compound  system  theory  remark  shortest Al–Ni bond length between adsorbate and surface [angstrom]  shortest Al(adsorbate)–Al(surface) bond length [angstrom]
atomic Al adsorbed on Al/Ni-terminated NiAl(110) precovered with 6.4 O per nm²  surface cell area 0.94 nm²  rev-vdW-DF2  the search may have missed a lower arrangement of the layer  2.65  2.74